{"formula": "gas-phase oxidative addition NbHCp2 + H2O → NbH2Cp2(OH)", "xc": "ωB97X-D3(BJ)", "Hirshfeld partial charge on the Nb atom of the first reactant [e]": 0.39, "r(O-H) for the reacting bond of reactant 2 [Å]": 0.96, "Mayer bond order of the second reactant's reacting oxygen–hydrogen bond": 1.00, "Hirshfeld atomic charge q(O) in the second reactant [e]": -0.33}
{"formula": "gas-phase addition of N2H4 to Nb((CH3)3CN)(N(CH3)2)3 to give Nb((CH3)3CNH)(N(CH3)2)3(NH2NH) (with N2H4 as the second reactant)", "xc": "ωB97X-D3(BJ)", "Hirshfeld partial charge on the Nb atom of the first reactant [e]": 0.78, "r(H-N) for the reacting bond of reactant 2 [Å]": 1.02, "Mayer bond order of the second reactant's reacting hydrogen–nitrogen bond": 0.99}
{"formula": "gas-phase reaction Nb((CH3)3CN)(N(CH3)2)3 + SiH2Cl2 ⟶ Nb(SiH2ClNC(CH3)3)(N(CH3)2)3Cl, an addition", "xc": "ωB97X-D3(BJ)", "Hirshfeld partial charge on the Nb atom of the first reactant [e]": 0.78, "r(Si-Cl) for the reacting bond of reactant 2 [Å]": 2.04, "Mayer bond order of the second reactant's reacting silicon–chlorine bond": 1.18, "Hirshfeld atomic charge q(Si) in the second reactant [e]": 0.35}